Computed values

HSE06-D3(BJ) on r²SCAN+rVV10 geometries run on one H2O molecule on free-standing pristine monolayer InSe, in its well within the opening (remark: an electronic state is unsure) finished: theoretical E_LUMO − E_HOMO at Γ (64 sheet atoms per periodic cell) = 2.38 eV
HSE06-D3(BJ) on r²SCAN+rVV10 geometries run on one He atom on free-standing pristine monolayer 1T-PtSe2, at the TS for diffusion through the layer (remark: bonds of the sheet break open) finished: theoretical E_LUMO − E_HOMO at Γ (48 sheet atoms per periodic cell) = 1.00 eV
HSE06-D3(BJ) on r²SCAN+rVV10 geometries run on one H2 molecule on a defect-free, unsupported hexagonal SiO2 bilayer membrane, in its well within the opening finished: theoretical E_LUMO − E_HOMO at Γ (84 sheet atoms per periodic cell) = 7.44 eV
r²SCAN+rVV10 run on free-standing monolayer h-BN with a four-atom hole (one N and its three neighbours) whose 6 rim atoms are replaced by O, in a periodic sheet of 68 atoms finished: theoretical gap between the filled and empty levels at Γ = 5.37 eV
HSE06-D3(BJ) on r²SCAN+rVV10 geometries run on free-standing h-BN monolayer with one N vacancy and one P atom on its surface, the relaxed defect's two sides differ, and one is called the upper, where it lands from above finished: theoretical E_LUMO − E_HOMO at Γ (71 sheet atoms per periodic cell) = 5.34 eV
HSE06-D3(BJ) on r²SCAN+rVV10 geometries run on single Ar atom on freestanding pristine hexagonal 2L-SiO2, in its well within the opening finished: theoretical E_LUMO − E_HOMO at Γ (84 sheet atoms per periodic cell) = 7.41 eV
r²SCAN+rVV10 run on one N2 molecule on free-standing monolayer 1H-MoS2 with one Mo vacancy, chemisorbed (remark: one such state, which may not be the lowest) finished: theoretical E_LUMO − E_HOMO at Γ (80 sheet atoms per periodic cell) = 0.42 eV
HSE06-D3(BJ) on r²SCAN+rVV10 geometries run on atomic helium (one atom) on a pristine freestanding monolayer h-BN nanosheet, at the TS for diffusion through the layer finished: theoretical E_LUMO − E_HOMO at Γ (72 sheet atoms per periodic cell) = 5.63 eV